| Crystal | Case | Method | Remark | ΔE_ads before reaction (negative if bound) [eV] | Reaction energy ΔE_r from the isolated reactants to the product [eV] |
|---|---|---|---|---|---|
| amorphous SiO2 with an OH coverage of 4.1 nm⁻² | etch step (*O)3SiF + HF(g) → (*O)2SiF2 + *OH (HF breaking the Si-O back bond, with a neighbouring group of the surface as the proton's relay), initial Si site coordination: 1 F at 1.58 Å + 3 O at 1.60/1.61/1.63 Å, A_cell = 1.45 nm² | HSE06-D3(BJ)//r2SCAN+rVV10 | not checked against measurements; one patch of a glass that a learned potential made; one site of one small amorphous model; the reference surface relaxed to a lower form; the surface is metastable, as it has a lower form | -0.53 | -1.33 |